DFT results

Task: estimate the DFT-HSE06 result for SnBiSe (P3m1).
Answer: computed largest E_g near the Fermi energy 0.203 eV and computed ε(lowest unoccupied) − ε(highest occupied) 0.203 eV